We ran GAM on a neutral Y vacancy (next to 4 Pd and 4 Zn) in Y3Pd2Zn (P-3m1) (36-atom cell, from the pure elements) (remark: doubtful: it includes the strain energy of another functional's geometry) and found that its defect formation energy is 2.71 eV. When a neutral Ba-site vacancy (site 2 of 2) in trigonal barium scandium tantalum oxide (Ba3Sc2TaO9) (P-3m1) (30-atom supercell, referenced to the pure elements) is calculated with PBEsol, the defect formation energy is 9.37 eV. When a neutral Ru-on-Si antisite (11-fold site) in Ru2Ni5Ge2Si2 (P3m1) (33-atom cell, from the pure elements) is calculated with AM05 (remark: doubtful: it includes the strain energy of another functional's geometry), the defect formation energy is 2.83 eV. We ran r2SCAN on a neutral Al-on-Sb antisite in hexagonal AlZr4C2Sb (P-6m2) (32-atom supercell, referenced to the pure elements) and found that its defect formation energy is 0.21 eV. We ran rVV10 on a neutral native O interstitial in monoclinic cadmium tin zinc oxide (CdSn3Zn2O6) (Cm) (24-atom supercell, referenced to the pure elements) and found that its defect formation energy is -0.96 eV. We ran PBEsol on neutral He at an interstitial site in trigonal calcium bismuth oxide (CaBi2O6) (P-31m) (27-atom supercell, referenced to the pure elements) and found that its defect formation energy is 0.69 eV. When a neutral Fe-on-Pd antisite in VFePtPd (I-4m2) (32-atom cell, from the pure elements) is calculated with PBEsol (remark: doubtful), the defect formation energy is 0.06 eV. When a neutral Ge vacancy in Ca3Au4Ge2 (C2/m) (36-atom cell, from the pure elements) is calculated with PBEsol, the defect formation energy is 1.40 eV. We ran SOGGA11 on a neutral Ti-on-Zr antisite in tetragonal hafnium zirconium titanium arsenide (HfZrTi2As2) (I4mm) (30-atom supercell, referenced to the pure elements) (remark: doubtful: it includes the strain energy of another functional's geometry) and found that its defect formation energy is 0.40 eV. We ran HSE06 on a neutral C-site vacancy (next to 3 Ta and 3 V) in trigonal tantalum niobium vanadium carbide (TaNb3V2C3) (P3m1) (36-atom supercell, referenced to the pure elements) (remark: doubtful: it includes the strain energy of another functional's geometry) and found that its defect formation energy is 3.32 eV. We ran LDA on a neutral Y-site vacancy in tetragonal Ir4Y2Ge3Si (P-4m2) (40-atom supercell, referenced to the pure elements) (remark: doubtful: it includes the strain energy of another functional's geometry) and found that its defect formation energy is 5.17 eV. We ran HSE06 on a neutral F interstitial in Ga5As3Sb2 (Cm) (30-atom cell, from the pure elements) (remark: doubtful: it includes the strain energy of another functional's geometry) and found that its defect formation energy is -1.59 eV. When a neutral O-site vacancy in rhombohedral lanthanum nickel titanium oxide (La2NiTiO6) (R-3) (30-atom supercell, referenced to the pure elements) is calculated with r2SCAN (remark: not the ground state), the defect formation energy is 5.57 eV. We ran r2SCAN+rVV10 on a neutral Si vacancy (site 2 of 3) in Si6CGe5 (P1) (36-atom cell, from the pure elements) and found that its defect formation energy is 2.80 eV. We ran PBEsol on a neutral P-site vacancy in hexagonal sodium beryllium phosphide (NaBeP) (P6_3/mmc) (54-atom supercell, referenced to the pure elements) and found that its defect formation energy is 4.50 eV. We ran PET-OMAD-S (machine-learned potential) on a neutral S-site vacancy (site 4 of 6) in monoclinic mercury zinc sulfide (HgZnS2) (Pm) (24-atom supercell, referenced to the pure elements) and found that its defect formation energy is 2.22 eV. When a neutral La-site vacancy (site 1 of 2) in orthorhombic La3PSe2 (Immm) (30-atom supercell, referenced to the pure elements) is calculated with PBEsol, the defect formation energy is 3.34 eV. When a neutral Pt-on-Mg antisite in rhombohedral magnesium platinum silicide (Mg2Pt3Si) (R-3m) (24-atom supercell, referenced to the pure elements) is calculated with PBEsol, the defect formation energy is 1.39 eV. We ran PBEsol on a neutral Au vacancy (12-fold site) in Au6Cu (P4/mmm) (28-atom cell, Cu-rich) and found that its defect formation energy is 0.73 eV. When a neutral Hf-on-Ti antisite in rhombohedral hafnium titanium vanadium nitride (Hf2Ti2VN5) (R-3m) (40-atom supercell, referenced to the pure elements) is calculated with r2SCAN+SOC (remark: doubtful: it includes the strain energy of another functional's geometry), the defect formation energy is -0.18 eV. When a neutral Zr-site vacancy (3-fold site) in hexagonal Zr3C2S (P6_3/mmc) (48-atom supercell, referenced to the pure elements) is calculated with AM05 (remark: doubtful: it includes the strain energy of another functional's geometry), the defect formation energy is 5.37 eV. When a neutral Y-site vacancy in rhombohedral yttrium indium selenide (YInSe3) (R3c) (30-atom supercell, referenced to the pure elements) is calculated with r2SCAN, the defect formation energy is 7.03 eV. When a neutral native As interstitial in monoclinic BiLa4AsSe2 (P2/m) (32-atom supercell, referenced to the pure elements) is calculated with r2SCAN, the defect formation energy is 1.72 eV. We ran MS-PBEl on a neutral Sb-on-P antisite (site 1 of 3) in trigonal AlGaPSb (P3m1) (48-atom supercell, referenced to the pure elements) (remark: doubtful: it includes the strain energy of another functional's geometry) and found that its defect formation energy is 0.70 eV. When a neutral Th vacancy in Th3Sb4 (I-43d) (28-atom cell, Sb-rich) is calculated with PET-OMat-S (machine-learned potential), the defect formation energy is 1.32 eV. We ran r2SCAN on a neutral Au-site vacancy in cubic magnesium gold nitride (Mg3AuN) (Pm-3m) (40-atom supercell, referenced to the pure elements) (remark: doubtful) and found that its defect formation energy is 1.90 eV. When a neutral Se-site vacancy (5-fold site) in orthorhombic strontium lanthanum silver selenide (SrLaAgSe3) (Cmcm) (36-atom supercell, referenced to the pure elements) is calculated with rVV10 (remark: doubtful: it includes the strain energy of another functional's geometry), the defect formation energy is 2.93 eV. When a neutral Mn-site vacancy (site 1 of 3) in orthorhombic intermetallic Nb6Mn5Ru (Immm) (24-atom supercell, referenced to the pure elements) is calculated with r2SCAN, the defect formation energy is 1.31 eV. When a neutral Te-site vacancy (site 2 of 3) in orthorhombic Sr2GeTe4 (Ama2) (28-atom supercell, referenced to the pure elements) is calculated with PBEsol, the defect formation energy is 1.41 eV. When a neutral Cu vacancy (14-fold site) in CoNi3Cu2Al6 (Amm2) (24-atom cell, from the pure elements) is calculated with PBEsol, the defect formation energy is 0.47 eV. When a neutral Al-site vacancy (site 3 of 4) in trigonal AlGaTeSe (P3m1) (48-atom supercell, referenced to the pure elements) is calculated with r2SCAN+D4 (remark: doubtful: it includes the strain energy of another functional's geometry), the defect formation energy is 2.28 eV. We ran HSE06 on a neutral B-on-C antisite in rhombohedral LaB2C (R-3m) (48-atom supercell, referenced to the pure elements) (remark: doubtful: it includes the strain energy of another functional's geometry) and found that its defect formation energy is 0.74 eV.